MnSn$_{15}$O$_{32}$(011) surface (Fmmm) was studied in DFT-r2SCAN, where its surface energy equals 1.43 J/m2. The (100) surface of P4S5 (P21/m) was studied in r²SCAN+rVV10, where its surface energy equals 0.17 J/m2. The (110) surface of MgCdSi2As4 (I-4) was studied in DFT-r2SCAN, where its surface energy equals 0.69 J/m2. LaNi$_{4}$Cu(11$\bar{2}$0) surface (P$\bar{6}$m2) was studied in DFT-r2SCAN, where its surface energy equals 1.79 J/m2. Within r²SCAN+rVV10, ScAsTe(101) surface (Pnma) is found to have a surface energy of 0.72 J/m2. BaAgIn$_{4}$(130) surface (Cmcm) was studied in DFT-r2SCAN, where its surface energy equals 0.58 J/m2. Within DFT-r2SCAN, Ca$_{2}$SnO$_{4}$(110) surface (Pbca) is found to have a surface energy of 1.24 J/m2. Within r²SCAN+U, Cu$_{3}$Mo$_{2}$O$_{8}$(OH)$_{2}$(01$\bar{1}$) surface (P$\bar{1}$) is found to have a surface energy of 0.39 J/m2. Within r²SCAN+U+rVV10, In$_{2}$V$_{2}$O$_{7}$(31$\bar{1}$) surface (C2/m) is found to have a surface energy of 1.13 J/m2. Within DFT-r2SCAN, TiIr(131) surface (Cmmm) is found to have a surface energy of 2.29 J/m2. Zr$_{3}$CN$_{2}$(10$\bar{1}$3) surface (P$\bar{3}$m1) was studied in DFT-r2SCAN, where its surface energy equals 1.95 J/m2. Ru$_{4}$Ir$_{3}$(01$\bar{1}$2) surface (R$\bar{3}$m) was studied in DFT-r2SCAN, where its surface energy equals 3.00 J/m2. Within DFT-r2SCAN, the (101) surface of Zr5Hg2In (I4/mmm) is found to have a surface energy of 1.62 J/m2. Sr$_{8}$Al$_{12}$O$_{24}$TeSe(111) surface (P$\bar{4}$3m) was studied in DFT-r2SCAN (remark: may be polar), where its surface energy equals 1.35 J/m2. W$_{4}$B$_{3}$(20$\bar{1}$) surface (C2/m) was studied in DFT-r2SCAN, where its surface energy equals 2.87 J/m2. The (110) surface of CaRh2Si (Pnma) was studied in DFT-r2SCAN, where its surface energy equals 1.30 J/m2. La$_{3}$PtSn(101) surface (Pnma) was studied in DFT-r2SCAN, where its surface energy equals 0.80 J/m2. Within DFT-r2SCAN, Ni$_{3}$Pt$_{4}$Al(116) surface (I4/mmm) is found to have a surface energy of 1.95 J/m2. Within DFT-r2SCAN, the (110) surface of PdV47N24 (Cm) is found to have a surface energy of 2.88 J/m2. Within DFT-r2SCAN, Ti$_{2}$Cu$_{3}$(101) surface (P4/nmm) is found to have a surface energy of 2.33 J/m2. Within r²SCAN+rVV10, the (112) surface of SnGe2Si (I-42d) (remark: may be polar) is found to have a surface energy of 1.20 J/m2. Gd$_{3}$CoAl$_{3}$Si$_{2}$(11$\bar{2}$0) surface (P$\bar{6}$2m) was studied in DFT-r2SCAN, where its surface energy equals 1.38 J/m2. Ag$_{2}$TaNbO$_{6}$(210) surface (P4/mmm) was studied in DFT-r2SCAN, where its surface energy equals 1.05 J/m2. Sc$_{2}$HfN$_{2}$(0001) surface (R$\bar{3}$m) was studied in DFT-r2SCAN, where its surface energy equals 1.53 J/m2. Within DFT-r2SCAN, SiCCl$_{3}$F$_{3}$(001) surface (C2/m) is found to have a surface energy of 0.02 J/m2. Zr$_{5}$N$_{2}$(110) surface (C2/c) was studied in DFT-PBEsol, where its surface energy equals 2.13 J/m2. The (110) surface of Sr7Pd24ZrO32 (Im-3) was studied in DFT-r2SCAN, where its surface energy equals 1.56 J/m2. Within DFT-r2SCAN, Ir$_{3}$Si$_{2}$(122) surface (Pnma) (remark: perhaps lowered by a distortion) is found to have a surface energy of 1.80 J/m2. Pd$_{8}$Ge$_{2}$As(20$\bar{1}$) surface (C2/m) was studied in DFT-r2SCAN, where its surface energy equals 1.38 J/m2. The (10-12) surface of CePt4B (P6/mmm) was studied in DFT-r2SCAN, where its surface energy equals 1.57 J/m2. Within DFT-r2SCAN, SrPd$_{6}$HgBi$_{4}$(11$\bar{1}$) surface (P$\bar{1}$) is found to have a surface energy of 0.65 J/m2. Zn$_{8}$In$_{8}$SbP$_{7}$S$_{8}$(13$\bar{1}$) surface (P1) was studied in DFT-r2SCAN, where its surface energy equals 0.50 J/m2.